Computed values

r2SCAN gives the (130) surface of Zr4GaN2 (Cmcm) (remark: on (130), next to Zr) a r2SCAN H₂O* dissociation barrier of 0.19 eV, an E_ads(dissociated H₂O, adjacent fragments, r2SCAN) of -2.91 eV and an energy of the H₂O dissociation transition state with the r2SCAN functional of -0.703 eV.

r2SCAN gives the (0001) face of Sr₂NiRh₃ (R3̄m, #166) (remark: on (0001), O next to Sr, H to Rh and Sr) a r2SCAN H₂O* dissociation barrier of 0.16 eV and an energy of the H₂O dissociation transition state with the r2SCAN functional of -0.755 eV.